Computed values

* AuGe5Te4 (R-3m): DFT-r2SCAN mass per unit volume 7.20 g/cc, signed distance to the hull of all other phases (positive above) 123 meV/atom, crystal binding energy relative to isolated atoms 3.13 eV per atom, D(E_F) 0.33 per eV per atom
* SiB4O8 (Cc): DFT-r2SCAN net spin moment 0.0 μB/atom
* LiGa2Al (221) surface (P4/mmm): DFT-r2SCAN γ_surf 0.7 J m-2
* MoC6 (R-3m), spin-restricted: DFT-r2SCAN mean atomic volume 8 Å3/atom
* La3Al5O12 (Ia-3d): DFT-r2SCAN G 95 GPa, elastic modulus (E) 240 GPa
* MgZn3Sb4 (P21): DFT-HSE06 calculated minimum direct band gap 1.15 eV
* HfMnB4 (221) surface (Cmmm): DFT-r2SCAN γ_surf 2.3 J m-2
* CoIrSb6 (Pccm): DFT-r2SCAN mass per unit volume 8.38 g/cc, signed distance to the hull of all other phases (positive above) 7 meV/atom, crystal binding energy relative to isolated atoms 3.66 eV per atom
* CuMg5O6 (C2/m): r2SCAN+U formation enthalpy -2.6 eV per atom
* Ba3Au4Al4 (Immm), (001) surface: DFT-r2SCAN γ_surf 0.8 J m-2
* Ra2HfO4 (I4/mmm): G0W0 from r2SCAN (with r2SCAN's spin-orbit coupling added) calculated direct bandgap E_g,dir (G0W0 with SOC) 5.26 eV, calculated energy of the minimum direct gap above E_g in G₀W₀ with SO coupling 0.07 eV
* AgGa3 (R-3m), (10-11) surface: DFT-r2SCAN γ_surf 0.5 J m-2
* β-GaS (P63/mmc): r2SCAN+rVV10 G 22 GPa, elastic modulus (E) 55 GPa
* delta-GaSe (P63mc): r2SCAN+rVV10 G 20 GPa, elastic modulus (E) 49 GPa
* ScAl5C4O (R3m): r2SCAN+rVV10 B_0 174 GPa
* NiIr2Sn3 (P-6m2): Meep, on r2SCAN dense-line contrast of the mask 93.9 %, reticle-induced offset in best focus between two pitches 6.8 nm